Computed values

CdAlO2 (R-3m, #166) by r²SCAN+U => V/N 11.8 Å³/atom
Cd4Nb3SbO14 (R-3m) by r²SCAN => V/N 12.7 Å³/atom
K2Sc6Se6S3 (P-31m, #162) by r²SCAN => V/N 24.2 Å³/atom
Ta5C4Sb2 (R-3m, #166) by r²SCAN => V/N 15.1 Å³/atom
Na2BiTaO6 (P2_1/c, #14) by r²SCAN+rVV10 => V/N 12.1 Å³/atom
Ra2Ba2O(O2)3 (Pmma) by HSE06 => V/N 18.6 Å³/atom
Ba3Y2O6 (I4/mmm, #139) by r²SCAN => V/N 18.7 Å³/atom
Ba2Nb2O5N (P4/mmm, #123) by PBEsol => V/N 13.6 Å³/atom
Ga15AlHfSn7O40 (P1, #1) by r²SCANh => V/N 11.9 Å³/atom
CsRbAgTeBr (Cmc2_1, #36) by r²SCAN+rVV10 => V/N 39.0 Å³/atom
TaBr3Cl (C2/m) by HSE06 => V/N 34.6 Å³/atom
Ta5Nb2Te (P2_1/c, #14) by r²SCAN => V/N 20.9 Å³/atom
InGaAs2 (Pmn21) by r²SCAN+rVV10 => V/N 25.2 Å³/atom
NaCa12Sn4SbTe18 (Cm, #8) by r²SCAN => V/N 32.6 Å³/atom
Ca3Ag2 (R-3, #148) by BEEF-vdW => V/N 30.8 Å³/atom
Pd3Au3Zn2Ga2Al2 (P-3m1, #164) by revTPSS => V/N 14.8 Å³/atom